Simulation summary

Within HSE06 on r2SCAN geometries, an O atom (bonded to 4 Ga; 2.67 Å from the defect) at an O vacancy holding one H (charge +1; as H on metal; the missing O was bonded to 1 In, 2 Ga and 1 Zn; nearest metals Ga at 2.0 Å, Zn at 2.1 Å, In at 2.3 Å, Ga at 2.4 Å and Ga at 3.4 Å) in amorphous 2:3:1 indium-gallium-zinc oxide (remark: such values missed their lab check; a learned potential made the glass; includes a lasting rearrangement of the glass) is found to have a quadrupole coupling C_Q of ¹⁷O of 4.84 MHz.
Within r2SCAN meta-GGA, an O atom (bonded to 3 In and 1 Zn at 1.97 to 2.25 Å) in amorphous 5:1:3 indium-gallium-zinc oxide (quenched structure 5, no defects) (remark: such values missed their lab check; a learned potential made the glass) is found to have a quadrupole coupling C_Q of ¹⁷O of -1.93 MHz and a field-gradient asymmetry η of 0.87.
Within r2SCAN meta-GGA, a Ga atom (bonded to 4 O; 3.78 Å from the defect) at an O vacancy holding one H (charge +1; as H on metal; the missing O was bonded to 1 Ga and 3 Zn; nearest metals Ga at 1.8 Å, Zn at 2.3 Å, Zn at 2.4 Å, Zn at 2.5 Å and Zn at 3.6 Å) in amorphous ternary oxide containing gallium and zinc in a mole ratio of 1 to 2 (remark: not checked against measurements; a learned potential made the glass; without the cell's charged background, about 0.2 eV higher per unit of positive charge; with the core hole its sign may differ) is found to have an initial-state Ga 1s binding-energy shift (relative to its element's mean in the defect-free film) of -0.01 eV and an initial-state Ga 1s binding-energy shift (relative to the same atom without the defect) of -0.05 eV.
A substitutional Cl impurity at the O site complexed with a substitutional Fe impurity at the Ga site (ClO–FeGa) in beta-gallium oxide (most stable configuration of each charge state) was studied in DD-r2SCAN (remark: not checked against measurements), where its relaxation volume (charge 0) equals 13.7 Å³.
Within HSE06-D3(BJ)//r2SCAN+rVV10, the etch step (*Ge)2(*GeH)SiH + HCl(g) → (*Ge)(*GeH)SiHCl + *GeH (HCl breaking the Si-Ge back bond) on (100) surface of Si0.5Ge0.5 in the 2×1 reconstruction with one H at each end of every dimer (Si site with initial bond lengths Si-H 1.49 Å and Si-Ge 2.38, 2.39, 2.45 Å, breaking the 2.38 Å bond, 1.22 nm² cell) (remark: r2SCAN+rVV10 missed its lab check on barriers; a lower path may exist; one random arrangement of the alloy) is found to have an activation barrier (from the adsorbed state) of 1.48 eV, a transition-state energy (relative to the separated reactants) of 1.24 eV, a reverse barrier of 1.25 eV and an overall barrier (largest rise from any state to a later one) of 1.48 eV.
The reaction In-O + H2S → In-SH + H-O of one molecule with one In-O bond in non-crystalline In2O3 (FS of the reaction at a single 2.12 Å bond chosen for low E_TS, 6 O around the attacked In and 3 In around the leaving O, its other bonds at 93° and 102° to this one) was studied in r2SCAN+rVV10 (remark: a learned potential made the glass; other bonds change too; the molecule falls apart with no barrier), where its Bader charge of the attacked In equals 1.85 e, its Bader charge of the leaving O equals -1.26 e, its Bader charge of the molecule's S equals -0.63 e and its Bader charge of the transferred H equals 0.59 e.
Within rev-vdW-DF2, the band of the C-H stretch of CH bonded to two C and Pt (the lower in wavenumber of 2 such; one mode per cell) at the reacting site after the step Pt(MeCp)Me3 → Pt(MeCp)Me2* + Me* on p(2×2)-O on Ru(0001) at a quarter monolayer in hcp hollows (supercell cross-section 1.0 nm²) (remark: such values missed their lab check in r2SCAN+rVV10; the product may have lower forms) is found to have a harmonic wavenumber of 2931 cm-1.
F interstitial in a monoclinic HfO2(010) stack sandwiched between TiN(001) electrodes, with 3.7 more O atoms per nm² (electrode side of interface 1, 2.3 Å from the interface, 9.4×10¹³ /cm²) was studied in HSE06 hybrid DFT (remark: one site in one model; the defect moves or rebonds away from this site; not checked against measurements), where its formation energy at the electrode's Fermi level (against F2 molecules) equals 1.40 eV.
Within r2SCAN+rVV10, a vacuum-separated Hf0.5Zr0.5O2 (001) slab containing 6 cation layers and constructed from the monoclinic structure (space group P21/c) (Hf and Zr in alternate planes, 2×1 cell, bare, doped with 1 Ce for Hf per 53 Å² cell, dopants in the second cation layer at the face with the lower vacuum level before doping) (remark: not checked against measurements) is found to have a mean effective coordination number of Ce of 6.3, a mean bond length of Ce of 2.251 Å, a mean Bader charge of Ce of 2.40 e and a mean change in the bond vectors far from the dopants of 0.02 Å.
Within PBEsol on rescaled r2SCAN geometries (VASP), Ca replacing Au at the coherent twin interface with (111) twin plane in gold in Fm-3m (remark: not checked against measurements) is found to have a segregation energy (on the site nearest the fault plane, negative if bound) of -0.010 eV and a segregation energy (on the lowest site near the fault, negative if bound) of -0.019 eV.
Within r2SCAN+rVV10, PH3 on AlN(0001) with 0.75 F per top Al atom (non-dissociative adsorption, θ = 1.00 nm⁻²) (remark: not checked against measurements; the slab has an unscreened polarization field; a bond of the surface opens) is found to have an adsorption energy (negative if bound) of -1.84 eV.
Within HSE06 on r2SCAN geometries, a Zn atom (bonded to 4 O; 3.25 Å from the defect) at an O vacancy with one H 2.3 Å away (charge -1; as H on metal; the missing O was bonded to 2 In and 1 Zn; the metals nearest to the vacant site are In at 1.6 Å, In at 1.8 Å, Zn at 2.3 Å, Zn at 2.8 Å and Zn at 3.3 Å) in amorphous In-Ga-Zn oxide (In:Ga:Zn = 2:1:2) (remark: such values missed their lab check; a learned potential made the glass; metals trap two of the electrons, and in HSE06 such forms are almost never as stable as charge +1; the sign means little, as η is near 1) is found to have a quadrupole coupling C_Q of ⁶⁷Zn of -20.0 MHz.
W-site Au in amorphous W36Si14N50 (site-averaged) was studied in RPBE on r2SCAN geometries (remark: not checked against measurements; a learned potential made the glass; the glass settled further at some sites), where its substitution energy (against bulk Au and bulk W) equals 1.22 eV.
Within rev-vdW-DF2, the reaction H2* → 2 H* on Ni-terminated δ-Ni2Si(100) (axes b < a < c) precovered with 5.7 SiCl per nm² (1.05 nm² cell) (remark: this method missed its lab check on clean surfaces' barriers) is found to have an activation barrier from the adsorbed reactant of 0.19 eV, a reverse activation barrier from the separately adsorbed products of 0.34 eV, an energy of the transition state relative to the gas-phase reactant of -0.15 eV and an energy of the transition state less that on the clean surface, both relative to the gas of -0.01 eV.
Within HSE06 hybrid DFT, a substitutional Be impurity at the Ga site complexed with a N-site vacancy (BeGa–VN) in alpha-gallium nitride (charge +1, spin 1/2, about C3v symmetry, nucleus: Ga with 4 N at 1.94 to 1.97 Å, 5.26 Å from the atom with the most spin, mean of 3 alike) (remark: this charge is never the stable one; rough, as it's sensitive to the k-mesh; the isotropic part lacks core polarization) is found to have an isotropic ⁶⁹Ga hyperfine coupling a of 13.7 MHz and an axial ⁶⁹Ga hyperfine coupling b (A∥ = a + 2b) of 0.54 MHz.
Within LAK on r2SCAN geometries, an In atom (with a share of the trapped electrons; neighbours O at 2.07, 2.20, 2.23, 2.35 and 2.40 Å; nearest metal Zn at 3.02 Å; 1.93 Å from the defect) at an O vacancy (charge 0; the missing O was bonded to 2 In, 1 Ga and 1 Zn; nearest metals Ga at 1.6 Å, In at 1.9 Å, Zn at 2.3 Å, In at 2.7 Å and Ga at 3.0 Å) in amorphous 1:1:2 indium-gallium-zinc oxide (remark: such values missed their lab check, which had only other elements; a learned potential made the glass; includes a lasting rearrangement of the glass) is found to have a quadrupole coupling C_Q of ¹¹⁵In of 97 MHz and a field-gradient asymmetry η of 0.48.
a bilayer of HfSSe (S-Hf-Se from the bottom) with its upper layer shifted 5/12 of the cell's long diagonal from AbC CbA stacking (sites lettered from the bottom, anions in capitals, AbC AcB is at 1/3) was studied in r2SCAN+rVV10 (remark: not checked against measurements), where its energy relative to AbC AcB stacking equals 6.53 meV per unit cell, its interlayer spacing between the facing atomic planes equals 3.199 Å and its electrostatic potential step (vacuum above minus below) equals -67.1 mV.
Within r2SCAN+rVV10, rhodium (100) surface, bare before adsorption, with 7.0 × 10¹⁴ Br atoms/cm² adsorbed (1.15 nm^2 surface supercell) (remark: from a provisional projection; its electronic state is in doubt; r2SCAN+rVV10's magnetism here may be an artefact) is found to have a mean Br-Rh ICOHP (added Br bonded to 4 Rh) of -1.38 eV and a mean Br-Rh bond order ICOBI (added Br bonded to 4 Rh) of 0.20.
Pd on B's site in BN in F-43m (in the growth that favours it most, with chemical potentials relative to the elements of 0 eV for Pd and -1.6 eV for B) was studied in r2SCAN with HSE06 band edges (remark: not converged with the cell's size; not checked against measurements), where its formation energy with Fermi level at valence band top (charge +1) equals 8.77 eV, its formation energy with Fermi level at valence band top (charge 0) equals 10.39 eV, its formation energy with Fermi level at valence band top (charge -1) equals 13.93 eV, its formation energy with Fermi level at valence band top (charge -2) equals 18.66 eV and its formation energy with Fermi level in mid gap equals 10.39 eV.
ring opening of adsorbed cyclo[CCCHCHCHCH] to CCHCHCHCHC* on Pt(111) was studied in RPBE//rev-vdW-DF2 (remark: not checked against measurements), where its reaction energy (each species adsorbed separately) equals -0.07 eV.
Within r2SCAN meta-GGA, an O atom (bonded to 4 Zn; 3.32 Å from the defect) at an O vacancy (charge 0; the missing O was bonded to 2 In and 2 Zn; nearest metals In at 1.7 Å, Zn at 1.9 Å, Zn at 2.1 Å, In at 2.9 Å and Zn at 3.2 Å) in amorphous ternary oxide containing indium and zinc in a mole ratio of 1 to 5 (remark: such values missed their lab check; a learned potential made the glass; it may ionize in a larger cell) is found to have a quadrupole coupling C_Q of ¹⁷O of -1.48 MHz and a field-gradient asymmetry η of 0.81.
Within LAK on r2SCAN geometries, an O atom (bonded to 1 In, 1 Ga and 2 Zn; 3.74 Å from the defect) at interstitial H (charge -1; as a hydroxyl; nearest metals Zn at 2.6 Å, Zn at 2.7 Å, Zn at 2.9 Å, Ga at 3.0 Å and In at 3.2 Å) in amorphous 1:3:6 indium-gallium-zinc oxide (remark: such values missed their lab check; a learned potential made the glass; it may ionize in a larger cell; metals trap two of the electrons, and in HSE06 such forms are almost never as stable as charge +1) is found to have a quadrupole coupling C_Q of ¹⁷O of 2.21 MHz.
Within PBEsol on HSE06 geometries, a substitutional Ga impurity at the Si site complexed with a substitutional O impurity at the C site (GaSi–OC) in 4H-silicon carbide in P63mc (4H polytype, charge 0, spin 1/2, on the hexagonal site of Si and the quasi-cubic site of C, about C1 symmetry, nucleus: Ga with 3 C at 1.96 Å and 1 O at 2.15 Å, part of the defect, 3.37 Å from the atom with the most spin) (remark: the isotropic part lacks core polarization) is found to have an isotropic ⁶⁹Ga hyperfine coupling a of 39.5 MHz and an axial ⁶⁹Ga hyperfine coupling b (A∥ = a + 2b) of 11.7 MHz.
Within r2SCAN meta-GGA, a Ga atom (bonded to 5 O; 3.92 Å from the defect) at an O vacancy holding one H (charge +1; as H on metal; the missing O was bonded to 1 In and 2 Ga; nearest metals Ga at 1.9 Å, In at 2.1 Å, Ga at 2.4 Å, Zn at 2.8 Å and In at 3.6 Å) in amorphous 1:2:1 indium-gallium-zinc oxide (remark: not checked against measurements; a learned potential made the glass; without the cell's charged background, about 0.2 eV higher per unit of positive charge; with the core hole its sign may differ) is found to have an initial-state Ga 1s binding-energy shift (relative to its element's mean in the defect-free film) of 0.09 eV and an initial-state Ga 1s binding-energy shift (relative to the same atom without the defect) of -0.01 eV.
Within rev-vdW-DF2, the dissociation of adsorbed N2O into adsorbed NO and N on Mo(110) with 1.7 preadsorbed ethylbenzene molecules per nm² (1.75 nm² cell, PhEt: ethylbenzene) (remark: this method missed its lab check on clean surfaces' barriers; the search may have missed a lower arrangement of the layer) is found to have a reverse activation barrier from the separately adsorbed products of 2.65 eV and an energy of the transition state relative to the gas-phase reactant of -2.49 eV.
Within r2SCAN meta-GGA, Pd-site Ta in amorphous Pd80Si20 (site-averaged) (remark: this method missed its lab check; a learned potential made the glass; some hops differ from the host atom's; sites were chosen for an easy hop of the host's atom) is found to have an activation energy of the vacancy hop relative to Pd's own (barrier difference less binding) of 0.34 eV.
An O atom (bonded to 2 In and 2 Ga; 3.71 Å from the defect) at interstitial H (charge -1; as H on metal; nearest metals In at 1.8 Å, In at 3.0 Å, Ga at 3.1 Å, Ga at 3.2 Å and Ga at 3.2 Å) in amorphous 1:4:1 indium-gallium-zinc oxide was studied in LAK on r2SCAN geometries (remark: such values missed their lab check; a learned potential made the glass; usually not the lowest form at this charge; includes a lasting rearrangement of the glass), where its quadrupole coupling C_Q of ¹⁷O equals 3.00 MHz.
Within r2SCAN meta-GGA, an O atom (neighbours In at 2.04 Å (which has 5 O), In at 2.13 Å (5 O), In at 2.30 Å (6 O); 3.77 Å from the defect) at an O vacancy holding one H (charge 0; as H on metal; the missing O was bonded to 3 In; nearest metals Ga at 2.0 Å, In at 2.3 Å, In at 2.3 Å, In at 2.6 Å and In at 3.7 Å) in amorphous 4:1:1 indium-gallium-zinc oxide (remark: not checked against measurements; a learned potential made the glass; the structure isn't a minimum in HSE06; it may ionize in a larger cell; this form is never the stable one in HSE06) is found to have an isotropic ¹⁷O hyperfine coupling of -52.7 MHz, a principal ¹⁷O hyperfine value (smallest in size) of -38.2 MHz, a principal ¹⁷O hyperfine value (middle in size) of -38.9 MHz and a principal ¹⁷O hyperfine value (largest in size) of -81.0 MHz.
A Ga atom (neighbours O at 1.85, 1.87 and 1.88 Å; H at 1.60 Å; nearest metal Ga at 3.06 Å; 1.6 Å from the defect) at an O vacancy holding one H (charge +1; as H on metal; the missing O was bonded to 1 In and 2 Ga; nearest metals Ga at 1.8 Å, Ga at 1.9 Å, In at 2.1 Å, Ga at 3.0 Å and Ga at 3.3 Å) in amorphous ternary oxide containing indium and gallium in a mole ratio of 1 to 2 was studied in r2SCAN meta-GGA (remark: such values missed their lab check; a learned potential made the glass), where its quadrupole coupling C_Q of ⁷¹Ga equals 16.2 MHz and its field-gradient asymmetry η equals 0.55.
The reaction O(surface) + 2 HF(g) → 2 F(surface) + H2O(g) on reconstruction of the F-bearing fluorinated (10-10) face of hexagonal wurtzite ZnO, with 2.2 O removed per nm² and 2 F put in place of each (1.34 nm^2 surface supercell) was studied in r2SCAN+rVV10 (remark: not checked against measurements; a rebuilt layer, which a real surface needn't reach), where its mean reaction energy (from zero up to this coverage) equals -1.16 eV.
Within DD-RSH-CAM, a substitutional Cu impurity at the Al site (CuAl) in luzonite Ga0.75Al0.25As (chemically ordered alloy) (remark: this method missed its lab check on levels) is found to have an emission width at 300 K (electron capture at charge -1) of 0.23 eV.
the aqueous equilibrium [Ce(H2O)8]³⁺ + C4H4O4²⁻ ⇌ [Ce(C4H4O4)(H2O)8]⁺ (ligand, in any protonation state: succinate) was studied in ωB97M-V/SMD//B3LYP-D4 with 12 explicit outer waters (remark: this method missed its lab check; the method's mean absolute error on like measurements is 2.5 log units), where its log10 of the binding constant at 25 °C equals 5.8 and its standard Gibbs energy of reaction at 25 °C equals -32.8 kJ/mol.